Relaxed structures from a DFT study of Ge on C's site next to N on C's site in C (Fd-3m)

They can include metastable forms and reference structures, such as a clean host or a free molecule. Learned potentials proposed many of the starting structures, and made any amorphous part.

A periodic cell (C254GeN, charge +1), relaxed in HSE06:
256
Lattice="-7.0913 7.0913 7.0913 7.0913 -7.0913 7.0913 7.0913 7.0913 -7.0913" pbc="T T T"
C 6.201 6.204 -6.201
C 7.087 5.322 -5.318
C 5.317 7.091 -5.315
C 6.202 4.432 -4.431
C 4.431 6.204 -4.429
C 3.549 3.546 -3.545
C 7.088 3.546 -3.546
C 5.318 5.319 -3.545
C 3.548 7.094 -3.544
C 2.666 2.661 -2.657
C 9.737 2.659 -2.659
C 4.434 4.432 -2.659
C 7.972 4.434 -2.661
C 2.665 6.211 -2.658
C 6.204 6.205 -2.66
C 4.432 7.978 -2.66
C 2.659 9.75 -2.66
C 3.549 1.773 -1.772
C 7.088 1.772 -1.772
C 5.319 3.542 -1.776
C 8.859 3.546 -1.772
C 1.787 3.551 -1.767
C 3.549 5.321 -1.773
C 7.09 5.316 -1.776
C 1.774 7.095 -1.773
C 5.318 7.091 -1.775
C 3.545 8.865 -1.775
C 10.59 1.756 -1.727
C 2.663 0.889 -0.885
C 6.202 0.887 -0.886
C 9.717 0.883 -0.852
C 13.287 0.888 -0.877
C 0.913 2.666 -0.859
C 4.434 2.659 -0.886
C 7.972 2.657 -0.884
C 11.525 2.651 -0.877
C 2.666 4.436 -0.882
C 6.204 4.424 -0.894
C 0.89 6.212 -0.882
C 4.434 6.203 -0.889
C 2.657 7.98 -0.889
C 0.002 0.002 0.003
C 3.546 0.004 -0.002
C 7.087 0 0.004
C 10.629 -0.008 0.015
C 1.785 1.774 0.013
C 5.318 1.773 0.001
C 8.847 1.77 0.017
C 12.409 1.772 0.011
C 3.549 3.545 0.002
C 7.09 3.542 -0.002
C 0.005 3.551 0.015
C 1.775 5.322 0.004
C 5.321 5.304 -0.014
C -0.001 7.095 0.002
C 3.545 7.091 -0.003
C 1.758 8.867 -0.014
C 2.654 -0.878 0.882
C 6.201 -0.883 0.886
C 9.745 -0.891 0.895
C 0.887 0.889 0.891
C 4.431 0.889 0.886
C 7.968 0.886 0.896
C 11.519 0.883 0.894
C -0.885 2.661 0.895
C 2.665 2.66 0.893
C 6.204 2.658 0.887
C 9.749 2.655 0.89
C 0.89 4.436 0.894
C 4.434 4.429 0.885
C 7.982 4.424 0.883
C -0.886 6.211 0.893
C 2.661 6.207 0.889
C 6.208 6.176 0.858
C 0.883 7.98 0.885
C 4.434 7.98 0.877
C -0.888 9.75 0.887
C 2.63 9.755 0.858
C 0.878 11.528 0.883
C 5.335 7.052 1.734
C 3.506 8.881 1.734
C 3.537 -1.758 1.766
C 7.093 -1.77 1.775
C 10.637 -1.776 1.777
C 1.77 0.004 1.774
C 5.317 0.003 1.773
C 8.861 0 1.777
C 0 1.773 1.777
C 3.548 1.774 1.776
C 7.087 1.772 1.777
C 10.636 1.772 1.776
C -1.773 3.546 1.777
C 1.774 3.545 1.777
C 5.318 3.543 1.773
C 8.867 3.542 1.773
C -0.001 5.321 1.777
C 3.545 5.315 1.773
C 7.098 5.304 1.767
C -1.773 7.094 1.776
C 1.769 7.091 1.773
C -0.003 8.865 1.773
C -1.774 10.633 1.777
C 1.758 10.644 1.767
C 9.754 -2.658 2.662
C 2.626 -2.626 2.657
C 6.196 -2.65 2.661
C 0.877 -0.877 2.659
C 4.428 -0.879 2.656
C 7.978 -0.883 2.662
C -0.889 0.888 2.662
C 2.658 0.889 2.66
C 6.202 0.888 2.661
C 9.75 0.886 2.662
C -2.658 2.657 2.662
C 0.886 2.659 2.662
C 4.432 2.658 2.66
C 7.978 2.657 2.66
C -0.887 4.432 2.662
C 2.657 4.429 2.662
C 6.207 4.426 2.657
C -2.657 6.204 2.66
C 0.883 6.203 2.662
C 4.434 6.195 2.662
C -0.888 7.978 2.66
C 2.648 7.98 2.662
C -2.658 9.748 2.661
C 0.88 9.753 2.657
C 3.499 -3.5 3.529
C 1.755 -1.756 3.543
C 5.317 -1.762 3.545
C 8.876 -1.76 3.547
C -0.005 0.004 3.545
C 3.545 0.003 3.545
C 7.091 0.004 3.547
C -1.774 1.772 3.546
C 1.772 1.773 3.546
C 5.318 1.773 3.546
C 8.864 1.773 3.546
C -3.542 3.541 3.545
C -0.004 3.542 3.547
C 3.545 3.543 3.547
C 7.091 3.543 3.545
C -1.773 5.319 3.546
C 1.758 5.304 3.549
C 5.318 5.31 3.546
C -3.543 7.091 3.545
C -0.003 7.091 3.547
Ge 5.301 8.847 3.529
C -1.773 8.864 3.546
C 1.764 8.864 3.546
C 7.133 -3.504 3.56
C 3.506 7.052 3.563
C 4.433 -2.65 4.424
C 8.004 -2.633 4.439
C 2.658 -0.883 4.429
C 6.206 -0.879 4.434
C 0.886 0.887 4.43
C 4.433 0.888 4.43
C 7.977 0.888 4.432
C -0.888 2.658 4.431
C 2.659 2.658 4.432
C 6.203 2.658 4.431
C -2.66 4.432 4.43
C 0.878 4.424 4.432
C 4.429 4.426 4.435
C 7.98 4.427 4.43
C -4.43 6.204 4.429
C -0.888 6.205 4.432
C 2.63 6.176 4.437
C 6.204 6.192 4.432
C -2.658 7.979 4.43
C 0.88 7.976 4.435
C -0.888 9.749 4.431
N 6.332 -4.305 4.56
C 4.303 7.849 4.579
C 3.547 -1.77 5.321
C 7.096 -1.758 5.324
C 1.776 0 5.315
C 5.319 0.004 5.319
C 0 1.772 5.316
C 3.549 1.772 5.315
C 7.087 1.774 5.315
C -1.774 3.546 5.316
C 1.77 3.542 5.318
C 5.317 3.543 5.32
C 8.861 3.545 5.315
C -3.546 5.322 5.315
C -0.004 5.316 5.318
C 3.539 5.304 5.326
C 7.091 5.313 5.319
C -5.317 7.093 5.321
C -1.774 7.095 5.315
C 1.758 7.085 5.326
C 7.133 -5.304 5.361
C 5.332 -3.504 5.361
C 5.301 7.045 5.364
C 2.66 -2.661 6.203
C 6.211 -2.633 6.232
C 0.89 -0.891 6.197
C 4.434 -0.883 6.206
C -0.884 0.884 6.199
C 2.668 0.886 6.196
C 6.204 0.888 6.205
C -2.662 2.662 6.199
C 0.888 2.657 6.2
C 4.432 2.657 6.206
C 7.969 2.659 6.197
C -4.437 4.436 6.197
C -0.889 4.434 6.2
C 2.655 4.424 6.21
C 6.202 4.427 6.208
C -2.66 6.215 6.196
C 0.878 6.201 6.21
C 4.429 6.172 6.239
C 3.547 -3.543 7.094
C 1.775 -1.776 7.089
C 5.319 -1.76 7.104
C 0.007 -0.006 7.078
C 3.549 0 7.089
C -1.773 1.773 7.083
C 1.789 1.77 7.075
C 5.318 1.773 7.092
C 0 3.546 7.087
C 3.545 3.542 7.095
C 7.087 3.545 7.09
C -3.552 3.553 7.078
C -5.322 5.322 7.089
C -1.776 5.335 7.075
C 1.77 5.316 7.095
C 5.315 5.302 7.108
C 0.919 0.883 7.945
C -2.663 4.466 7.945
C 4.434 -2.658 7.982
C 2.667 -0.891 7.974
C 4.434 0.886 7.978
C -0.887 2.659 7.965
C 2.662 2.655 7.977
C 0.884 4.43 7.979
C 4.431 4.423 7.988
C 0.045 1.756 8.818
C -1.79 3.591 8.818
C 3.549 -1.776 8.865
C 1.787 -0.008 8.857
C 3.548 1.772 8.864
C 1.775 3.548 8.866
C -0.741 0.757 9.622
C -2.789 2.805 9.622
C 0.919 -0.92 9.748
C 2.666 0.883 9.747
C 2.668 -2.669 9.751
C 0.895 2.651 9.753
C 1.789 -1.79 10.634
C 0.045 -0.046 10.62
C 1.783 1.772 10.637
C 0.895 0.888 11.515
C 0.884 -0.885 13.295

A periodic cell (C254GeN, net moment 1 μB), relaxed in HSE06:
256
Lattice="-7.0913 7.0913 7.0913 7.0913 -7.0913 7.0913 7.0913 7.0913 -7.0913" pbc="T T T"
C 7.089 5.32 -5.318
C 5.319 7.092 -5.32
C 6.203 4.432 -4.432
C 4.434 6.206 -4.434
C 7.087 3.546 -3.544
C 5.318 5.318 -3.547
C 3.552 7.096 -3.548
C 2.66 2.66 -2.658
C 4.432 4.427 -2.664
C 7.968 4.435 -2.653
C 2.67 6.212 -2.663
C 6.203 6.205 -2.661
C 4.435 7.979 -2.662
C 2.661 9.75 -2.661
C 9.714 2.672 -2.617
C 7.088 1.773 -1.772
C 5.317 3.541 -1.776
C 1.782 3.551 -1.77
C 3.549 5.311 -1.782
C 7.085 5.319 -1.771
C 5.318 7.088 -1.777
C 3.546 8.862 -1.777
C 8.837 3.545 -1.742
C 2.659 0.887 -0.885
C 6.204 0.888 -0.889
C 0.906 2.661 -0.866
C 4.431 2.656 -0.888
C 7.965 2.659 -0.873
C 2.663 4.429 -0.888
C 6.202 4.423 -0.89
C 0.887 6.211 -0.885
C 4.431 6.186 -0.904
C 7.975 6.205 -0.884
C 2.654 7.972 -0.899
C 6.205 7.975 -0.889
C 0.886 13.294 -0.886
C 3.546 0.002 -0.002
C 7.096 0.007 -0.005
C 1.782 1.774 0.01
C 5.318 1.772 -0.001
C 8.868 1.774 -0.002
C 3.546 3.54 -0.001
C 7.084 3.541 0.006
C 0.002 3.551 0.01
C 1.769 5.312 -0.003
C 5.316 5.301 -0.012
C 8.861 5.32 0.008
C 3.543 7.058 -0.032
C 7.087 7.086 0.001
C 1.745 8.862 -0.027
C 5.317 8.861 -0.009
C 4.415 7.928 0.843
C 2.66 -0.885 0.888
C 6.213 -0.871 0.881
C 9.756 -0.884 0.886
C 0.887 0.887 0.887
C 4.432 0.888 0.886
C 7.984 0.89 0.883
C 11.526 0.887 0.884
C -0.886 2.66 0.888
C 2.663 2.656 0.891
C 6.202 2.656 0.888
C 9.755 2.659 0.885
C 0.884 4.429 0.891
C 4.43 4.42 0.882
C 7.977 4.426 0.889
C -0.891 6.212 0.898
C 2.651 6.188 0.879
C 6.202 6.177 0.87
C 0.873 7.972 0.882
C -0.889 9.75 0.889
C 2.622 9.73 0.85
C 0.885 11.522 0.888
C 3.421 8.732 1.649
C 5.312 7.038 1.744
C 3.55 -1.765 1.778
C 10.64 -1.773 1.772
C 7.126 -1.734 1.772
C 1.77 0.002 1.774
C 5.321 0.007 1.771
C 8.876 0.012 1.771
C -0.001 1.772 1.773
C 3.547 1.772 1.775
C 7.094 1.773 1.771
C 10.641 1.775 1.771
C -1.775 3.545 1.774
C 1.771 3.54 1.774
C 5.317 3.538 1.773
C 8.866 3.543 1.772
C -0.01 5.311 1.777
C 3.538 5.298 1.766
C 7.092 5.305 1.771
C -1.776 7.096 1.78
C 1.74 7.058 1.771
C -0.005 8.862 1.774
C -1.774 10.635 1.775
C 1.768 10.633 1.777
C 6.258 -2.602 2.648
C 4.422 6.17 2.65
C 2.615 7.928 2.643
C 9.754 -2.656 2.66
C 2.631 -2.627 2.68
C 0.874 -0.875 2.662
C 4.434 -0.876 2.662
C 7.999 -0.863 2.657
C -0.889 0.889 2.659
C 2.658 0.888 2.66
C 6.207 0.89 2.658
C 9.758 0.893 2.657
C -2.658 2.659 2.659
C 0.884 2.656 2.659
C 4.432 2.655 2.66
C 7.98 2.657 2.658
C -0.892 4.427 2.66
C 2.654 4.42 2.658
C 6.205 4.421 2.658
C 9.754 4.427 2.66
C -2.662 6.206 2.662
C 0.868 6.186 2.659
C 7.989 6.184 2.661
C 6.208 7.871 2.655
C -0.89 7.979 2.663
C 0.881 9.749 2.661
C -2.661 9.751 2.661
C 5.321 -1.753 3.549
C 8.883 -1.753 3.545
C 1.749 -1.748 3.55
C -0.007 0.006 3.545
C 3.543 0.006 3.549
C 7.096 0.009 3.544
C -1.773 1.774 3.544
C 1.771 1.772 3.546
C 5.317 1.773 3.545
C 8.867 1.774 3.544
C -3.544 3.544 3.545
C -0.004 3.541 3.545
C 3.545 3.538 3.545
C 7.092 3.54 3.545
C -1.775 5.318 3.546
C 1.76 5.301 3.544
C 5.317 5.299 3.545
C 8.87 5.308 3.546
C 3.516 7.038 3.54
C -3.548 7.092 3.547
C -0.005 7.088 3.546
C 7.111 7.05 3.545
C -1.775 8.865 3.546
C 1.763 8.861 3.545
C -3.545 10.636 3.544
C 7.121 -3.503 3.56
N 5.333 8.528 3.561
C 3.433 -3.421 3.694
C 8.007 -2.626 4.433
C 2.653 -0.871 4.441
C 6.208 -0.873 4.436
C 0.883 0.888 4.432
C 4.43 0.89 4.435
C 7.978 0.89 4.429
C -0.888 2.658 4.431
C 2.66 2.656 4.43
C 6.201 2.656 4.429
C -2.66 4.432 4.431
C 0.882 4.423 4.43
C 4.43 4.421 4.433
C 7.98 4.425 4.432
C -0.889 6.205 4.431
C 2.642 6.177 4.43
C 6.209 6.179 4.437
C 4.427 7.871 4.436
C -2.661 7.98 4.43
C 0.883 7.975 4.433
C -0.889 9.749 4.431
C 4.42 -2.602 4.486
C 6.348 -4.253 4.576
C 7.105 -5.291 5.333
C 5.332 -3.503 5.349
C 7.097 -1.757 5.325
C 1.767 0.007 5.324
C 5.316 0.009 5.324
C 8.865 0.002 5.313
C 0 1.773 5.316
C 3.543 1.773 5.322
C 7.084 1.774 5.312
C -1.772 3.546 5.315
C 1.778 3.541 5.312
C 5.317 3.54 5.32
C 8.864 3.542 5.317
C -3.546 5.32 5.317
C 0.001 5.319 5.313
C 3.543 5.305 5.32
C 7.094 5.306 5.322
C -1.774 7.097 5.312
C 1.773 7.086 5.315
C 5.317 7.05 5.339
C -3.547 8.863 5.318
C 3.561 8.861 5.309
C 3.544 -1.734 5.354
C 6.202 -6.2 6.199
C 4.444 -4.428 6.202
C 2.655 -2.652 6.219
C 6.205 -2.626 6.235
C 4.429 -0.863 6.227
C 2.655 0.89 6.212
C 6.201 0.89 6.206
C -2.659 2.658 6.2
C 0.899 2.659 6.193
C 4.43 2.657 6.208
C 7.964 2.656 6.192
C -4.431 4.431 6.205
C -0.881 4.435 6.196
C 2.661 4.426 6.205
C 6.204 4.425 6.208
C -2.658 6.217 6.193
C 0.888 6.205 6.203
C 4.433 6.184 6.217
C 2.668 7.972 6.199
C 5.321 -5.317 7.09
C 3.548 -3.544 7.092
C 5.317 -1.753 7.111
C 3.543 0.012 7.104
C 7.085 0.002 7.093
C 1.77 1.774 7.096
C 5.316 1.774 7.095
C -3.543 3.542 7.087
C 0.03 3.545 7.065
C 3.544 3.543 7.094
C 7.089 3.542 7.092
C -5.317 5.317 7.093
C -1.77 5.343 7.068
C 1.78 5.32 7.089
C 5.318 5.308 7.098
C 3.55 7.087 7.091
C -0.845 2.672 7.942
C 4.432 -2.656 7.982
C 2.658 -0.884 7.984
C 0.88 0.881 7.987
C 4.429 0.893 7.986
C 2.657 2.659 7.983
C 0.899 4.44 7.974
C 4.432 4.427 7.982
C -2.639 4.464 7.95
C 6.204 6.204 7.977
C -1.625 3.67 8.753
C 3.545 -1.773 8.868
C 1.772 -0.004 8.87
C -0.01 1.769 8.88
C 3.543 1.775 8.869
C 1.773 3.548 8.867
C 2.656 0.887 9.754
Ge -2.629 2.643 9.782
C 0.882 2.663 9.763
C 1.77 1.774 10.64
C 2.657 -0.887 11.523
C 0.88 0.891 11.521
C 1.769 0.002 12.41
C -0.001 0.002 14.179

A periodic cell (C254GeN, charge -1), relaxed in HSE06:
256
Lattice="-7.0913 7.0913 7.0913 7.0913 -7.0913 7.0913 7.0913 7.0913 -7.0913" pbc="T T T"
C 7.091 5.321 -5.319
C 6.205 4.432 -4.432
C 4.436 6.208 -4.434
C 7.091 3.546 -3.544
C 5.319 5.318 -3.548
C 3.557 7.101 -3.547
C 4.432 4.428 -2.665
C 7.972 4.435 -2.654
C 2.676 6.22 -2.663
C 6.204 6.205 -2.661
C 4.438 7.981 -2.661
C 2.664 9.749 -2.658
C 9.723 2.672 -2.617
C 7.09 1.772 -1.773
C 5.317 3.538 -1.78
C 1.775 3.557 -1.776
C 3.549 5.314 -1.782
C 7.087 5.317 -1.773
C 1.778 7.098 -1.775
C 5.319 7.088 -1.776
C 3.549 8.863 -1.773
C 1.776 10.632 -1.771
C 8.842 3.544 -1.743
C 4.428 2.654 -0.892
C 7.968 2.658 -0.875
C 2.66 4.43 -0.89
C 6.202 4.417 -0.896
C 0.889 6.217 -0.883
C 4.432 6.186 -0.902
C 7.976 6.205 -0.885
C 2.659 7.974 -0.893
C 6.205 7.974 -0.887
C 3.542 0.002 -0.004
C 7.095 0.009 -0.006
C 1.769 1.777 -0.003
C 5.316 1.771 -0.004
C 8.872 1.773 -0.005
C 3.543 3.537 -0.006
C 7.086 3.537 0.003
C -0.004 3.557 0.003
C 1.769 5.314 -0.003
C 5.317 5.289 -0.021
C -0.003 7.098 0.006
C 3.546 7.063 -0.024
C 7.086 7.081 -0.001
C 1.757 8.864 -0.015
C 5.32 8.86 -0.002
C 0.001 10.632 0.004
C 2.66 -0.886 0.888
C 6.215 -0.866 0.88
C 9.757 -0.883 0.885
C 0.882 0.888 0.879
C 4.43 0.888 0.883
C 7.987 0.891 0.881
C 11.527 0.889 0.88
C 2.655 2.654 0.883
C 6.202 2.654 0.886
C 9.758 2.66 0.882
C 0.882 4.43 0.888
C 4.428 4.412 0.876
C 7.979 4.421 0.886
C -0.891 6.22 0.904
C 2.653 6.188 0.881
C 6.202 6.157 0.853
C 4.422 7.933 0.857
C 0.88 7.974 0.887
C -0.886 9.749 0.892
C 2.642 9.729 0.869
C 0.89 11.521 0.891
C 5.32 7.004 1.72
C 3.459 8.76 1.687
C 3.553 -1.767 1.781
C 10.641 -1.772 1.773
C 7.129 -1.723 1.77
C 1.768 0.002 1.77
C 5.32 0.009 1.77
C 8.879 0.016 1.771
C 12.411 0.001 1.768
C -0.004 1.772 1.768
C 3.542 1.771 1.77
C 7.095 1.773 1.77
C 10.644 1.776 1.769
C 1.766 3.537 1.77
C 5.316 3.533 1.77
C 8.869 3.54 1.771
C -0.01 5.314 1.777
C 3.535 5.287 1.763
C 7.094 5.295 1.766
C -1.775 7.101 1.785
C 1.749 7.063 1.774
C -0.001 8.863 1.777
C -1.773 10.634 1.778
C 1.777 10.632 1.782
C 6.269 -2.585 2.643
C 4.415 6.15 2.643
C 6.2 7.81 2.644
C 9.755 -2.651 2.662
C 2.642 -2.632 2.683
C 0.876 -0.875 2.661
C 4.435 -0.873 2.663
C 8.004 -0.855 2.656
C -0.889 0.889 2.656
C 2.655 0.888 2.658
C 6.208 0.892 2.658
C 9.762 0.896 2.656
C -2.656 2.66 2.658
C 0.88 2.654 2.656
C 4.429 2.653 2.657
C 7.982 2.656 2.658
C -0.893 4.428 2.66
C 2.648 4.412 2.656
C 6.205 4.414 2.656
C -2.662 6.208 2.664
C 0.87 6.186 2.66
C 7.993 6.172 2.659
C 2.629 7.933 2.65
C -0.889 7.981 2.666
C 0.887 9.749 2.663
C -2.661 9.751 2.663
C 10.636 -3.545 3.545
C 1.754 -1.749 3.549
C 8.892 -1.74 3.547
C -0.007 0.005 3.544
C 3.542 0.009 3.548
C 7.098 0.014 3.545
C -1.772 1.774 3.544
C 1.768 1.771 3.544
C 5.317 1.773 3.545
C 8.87 1.775 3.545
C -3.541 3.542 3.546
C -0.008 3.538 3.545
C 3.542 3.533 3.544
C 7.094 3.537 3.545
C -1.776 5.318 3.547
C 1.751 5.289 3.545
C 5.315 5.288 3.543
C 8.873 5.301 3.545
C 3.492 7.004 3.548
C 7.116 7.029 3.54
C -0.004 7.088 3.547
N 5.264 8.335 3.492
C -1.775 8.865 3.547
C 1.77 8.86 3.548
C 7.123 -3.472 3.571
C 5.323 -1.744 3.551
C 3.443 -3.419 3.699
C 9.746 -4.429 4.432
C 8.015 -2.608 4.428
C 2.652 -0.866 4.443
C 6.21 -0.866 4.438
C 0.881 0.889 4.433
C 4.43 0.892 4.436
C 7.981 0.893 4.431
C -0.89 2.657 4.432
C 2.658 2.654 4.43
C 6.203 2.655 4.431
C -2.66 4.432 4.433
C 0.876 4.417 4.43
C 4.428 4.414 4.433
C 7.983 4.42 4.434
C -0.889 6.205 4.431
C 2.625 6.157 4.43
C 6.209 6.165 4.437
C 4.416 7.81 4.428
C -2.663 7.98 4.43
C 0.886 7.974 4.433
C -0.888 9.748 4.43
C 6.289 -4.206 4.517
C 4.415 -2.585 4.497
C 7.059 -5.268 5.287
C 7.099 -1.746 5.327
C 1.766 0.009 5.323
C 5.317 0.014 5.326
C -0.001 1.772 5.318
C 3.542 1.773 5.323
C 7.088 1.775 5.316
C -1.772 3.546 5.319
C 1.775 3.537 5.314
C 5.317 3.537 5.322
C -3.547 5.321 5.319
C -0.001 5.317 5.315
C 3.538 5.295 5.322
C 7.095 5.299 5.323
C 5.312 7.029 5.344
C -1.775 7.097 5.313
C 1.772 7.081 5.314
C -3.551 8.864 5.315
C 3.571 8.858 5.304
C 5.343 -3.472 5.351
C 3.542 -1.723 5.356
C 4.45 -4.418 6.194
C 7.973 -4.428 6.201
C 2.656 -2.648 6.219
C 6.2 -2.608 6.243
C 4.428 -0.855 6.232
C 2.653 0.891 6.215
C 6.204 0.893 6.209
C -2.656 2.658 6.207
C 0.897 2.658 6.196
C 4.43 2.656 6.21
C 7.971 2.655 6.199
C -4.428 4.43 6.209
C -0.882 4.435 6.2
C 2.658 4.421 6.207
C 6.206 4.42 6.211
C -2.659 6.216 6.195
C 0.887 6.205 6.204
C 4.431 6.172 6.221
C 7.975 6.203 6.202
C -4.44 7.979 6.201
C -0.887 7.98 6.2
C 2.673 7.971 6.195
C 6.19 7.986 6.181
C 5.319 -5.314 7.081
C 3.552 -3.54 7.09
C 1.77 -1.771 7.099
C 5.319 -1.74 7.12
C 3.543 0.016 7.107
C 1.767 1.773 7.1
C 5.317 1.775 7.098
C -3.538 3.541 7.096
C 0.029 3.544 7.07
C 3.543 3.54 7.097
C -5.317 5.317 7.093
C -1.77 5.342 7.073
C 1.78 5.32 7.089
C 5.317 5.301 7.101
C 3.552 7.085 7.09
C 6.204 -4.429 7.974
C 4.434 -2.651 7.983
C 2.658 -0.883 7.985
C 0.876 0.88 7.992
C 4.428 0.896 7.99
C -0.845 2.672 7.951
C 2.654 2.66 7.986
C 0.899 4.443 7.976
C 4.433 4.424 7.985
C -2.636 4.459 7.962
C 6.204 6.205 7.973
C -1.62 3.672 8.762
C 5.317 -3.545 8.864
C 3.545 -1.772 8.869
C 1.771 -0.007 8.871
C -0.016 1.767 8.89
C 3.541 1.776 8.872
C 1.77 3.551 8.871
C 2.666 -2.667 9.752
C 2.652 0.889 9.755
C 0.875 2.674 9.769
Ge -2.517 2.636 9.894
C 3.54 0.001 10.639
C 1.762 1.778 10.638
C 2.654 -0.886 11.523
C 0.862 0.895 11.509
C 1.759 0.006 12.405
C -0.006 0.006 14.169
